Calculated properties

At the DFT (LDA) level, tantalum-site tungsten in D022 TaAl3 (I4/mmm, tetragonal) (1 of 9 replaced) (remark: doubtful: it includes the strain energy of another functional's geometry) shows a ΔE_sub of 0.76 eV. According to optB88-vdW, bismuth-site tellurium in IrAgBi2O8 (P2/m, monoclinic) (1 of 4 replaced) (remark: doubtful: it includes the strain energy of another functional's geometry) has a ΔE_sub of 1.05 eV. According to DFT (r2SCAN), yttrium-site bismuth in monoclinic YNbO4 (1 of 4 replaced) has a ΔE_sub of 7.18 eV. At the DFT-PBEsol level, tin-site platinum in SnSb2Te4 (R-3m, rhombohedral) (1 of 4 replaced) (remark: doubtful: it includes the strain energy of another functional's geometry) shows a ΔE_sub of 0.95 eV. According to optPBE-vdW, platinum-site niobium in Sr3CuPtO6 (C2/c, monoclinic) (1 of 4 replaced) (remark: not the ground state; doubtful: it includes the strain energy of another functional's geometry) has a ΔE_sub of -7.21 eV. At the GAM level, Pb substituting for Bi in Au4InBiSb2 (I4/mmm) (1 in 4) (remark: doubtful: it includes the strain energy of another functional's geometry) shows a ΔE_sub of 0.00 eV. According to DFT (r2SCAN), P substituting for Ru in RuAl2 (Fddd) (1 in 8) has a ΔE_sub of 4.65 eV. According to SevenNet-l3i5 (machine-learned potential), niobium-site molybdenum (site 1 of 6) in Nb4AsP3 (Pmm2, orthorhombic) (1 of 16 replaced) has a ΔE_sub of 0.38 eV. According to r2SCAN+rVV10, titanium-site tungsten in ZrTiSe4 (P2/m, monoclinic) (1 of 4 replaced) has a ΔE_sub of 3.53 eV. At the r2SCAN+D3(BJ) level, barium-site rubidium in Ba2IrO4 (I4/mmm, tetragonal) (1 of 10 replaced) shows a ΔE_sub of 3.13 eV. At the r2SCAN+D3(BJ)-ATM level, gallium-site boron in 2H β-GaSe (1 of 16 replaced) (remark: doubtful: it includes the strain energy of another functional's geometry) shows a ΔE_sub of 1.84 eV. According to hybrid DFT (HSE06), Ga substituting for Ge in ScAgGe (P-6m2) (1 in 12) has a ΔE_sub of -0.04 eV. At the DFT-PBEsol level, Co substituting for In in PtIn2 (Fm-3m) (1 in 16) shows a ΔE_sub of 1.94 eV. At the DFT-PBEsol level, P substituting for As (next to 3 Al and 1 In) in In2Al2AsSb3 (Cm) (1 in 6) shows a ΔE_sub of 0.10 eV. According to DFT (r2SCAN), Be substituting for Si in SiO2 (P6322) (1 in 12) (remark: doubtful: the cell's symmetry or starting geometry may have kept it from a lower structure) has a ΔE_sub of 6.69 eV. At the r2SCAN+SOC level, sulfur-site chlorine (site 2 of 6) in Cd2HgS3 (Cm, monoclinic) (1 of 18 replaced) (remark: doubtful: it includes the strain energy of another functional's geometry) shows a ΔE_sub of 0.27 eV.